DFT (LDA) run on CoAl₃ (P4₂/mnm), V(Co) (q = 0), 32-site supercell finished: electronic DOS in a window of about ±0.4 eV centered on the Fermi energy = 0.305 states/eV per atom
hybrid DFT (HSE06) run on Pd₂NiTe₂ (Ibam), (010) surface, 11.3 Å slab finished: calculated energy gap = 0.00 eV
r²SCAN+D3(BJ) run on ordered SnTe₀.₂₅S₁.₇₅, V(Sn) (q = 0) (next to 6 S) in a sheet, 36-site supercell (remark: doubtful) finished: IP = 6.45 eV
DFT-PBEsol run on barium silicide (P4₃32), Sc(Ba), 1 out of 8 finished: a-axis lattice constant = 6.587 Å, average of the 8 shortest interatomic distances from the doping site = 3.114 Å, volume change per atom = -3.387 %